Calculated properties

When substitutional Ir ($\mathrm{Ir_{Ge}}$) in diamond-cubic germanium (uncharged, spin magnetic moment 1 μ$_{B}$) is calculated with DFT (PBEsol) (remark: from a small supercell, whose images affect the defect strongly; the host's gap nearly or wholly closes in this functional; sensitive to a small gap between the defect's levels), the spring constant for stretching between iridium and the closest germanium atom is 11.0 eV/Å² and the k$_{stretch}$(Ir–Ge) for the 2nd–4th closest Ge atoms to Ir is 10.1 eV/Å².